[r²SCAN+DMFT at 600 K with a fixed double counting] tetragonal In₂NbTi₂Ca (P4/mmm, tetragonal), double counting: fixed, kelvin: 600: proportion of states on the magnetic ions at the poorer edge of the DMFT band gap, defined as 0 if the gap is absent or set by a broad band = 0.00 %
[r²SCAN+DMFT at 600 K] rhombohedral MoBO₃ (R3̄c, rhombohedral), double counting: following, kelvin: 600: proportion of states on the magnetic ions at the poorer edge of the DMFT band gap, defined as 0 if the gap is absent or set by a broad band = 86 %
[r²SCAN+DMFT at 600 K] orthorhombic MoCs₃O₄ (Pnma, orthorhombic), double counting: following, kelvin: 600: proportion of states on the magnetic ions at the poorer edge of the DMFT band gap, defined as 0 if the gap is absent or set by a broad band = 62 %
[r²SCAN+DMFT at 600 K] trigonal Nb₃Ba₂O₉ (P3̄m1, trigonal), double counting: following, kelvin: 600: proportion of states on the magnetic ions at the poorer edge of the DMFT band gap, defined as 0 if the gap is absent or set by a broad band = 0.00 %
[r²SCAN+DMFT at 600 K] cubic Nb₄Ti₄Pb₃Ba₄O₂₄ (P4̄3m, cubic), double counting: following, kelvin: 600: proportion of states on the magnetic ions at the poorer edge of the DMFT band gap, defined as 0 if the gap is absent or set by a broad band = 0.00 %
[PBEsol+DMFT at 600 K with no U on the anions] 2H-FeCuO₂ (P6₃/mmc, hexagonal), double counting: following, bands: pbesol, kelvin: 600: proportion of states on the magnetic ions at the poorer edge of the DMFT band gap, defined as 0 if the gap is absent or set by a broad band = 10 %
[r²SCAN+DMFT at 600 K] orthorhombic MoCaO₃ (Pnma, orthorhombic), double counting: following, kelvin: 600: proportion of states on the magnetic ions at the poorer edge of the DMFT band gap, defined as 0 if the gap is absent or set by a broad band = 0.00 %
[r²SCAN+DMFT at 600 K] rhombohedral W₆VO₁₂ (R3, rhombohedral), double counting: following, kelvin: 600: proportion of states on the magnetic ions at the poorer edge of the DMFT band gap, defined as 0 if the gap is absent or set by a broad band = 3 %